First-principles data

Compound, Case, Functional, Remark, Decadic logarithm of the gas permeability coefficient in mol·m⁻¹·s⁻¹·Pa⁻¹ for that cell at infinite dilution and 25 °C, Decadic logarithm of the gas permeability coefficient in mol·m⁻¹·s⁻¹·Pa⁻¹ for that cell at infinite dilution and 200 °C, Decadic logarithm of the gas permeability coefficient in mol·m⁻¹·s⁻¹·Pa⁻¹ for that cell at infinite dilution and 400 °C, Decadic logarithm of the gas permeability coefficient in mol·m⁻¹·s⁻¹·Pa⁻¹ for that cell at infinite dilution and 900 °C
amorphous phase of SiO₂, "one CH4 molecule, bottleneck of one cell, ring = 7 Si + 7 O, d(bottleneck center–nearest atom) = 2.02 Å in the unperturbed host, guest–host d_min = 1.96 Å for H···O", transition-state theory on r2SCAN+rVV10, not checked against measurements; a learned potential made the glass; uncertain by an order of magnitude or more; a real film may be far more permeable, -41.5, -31.8, -26.8, -21.6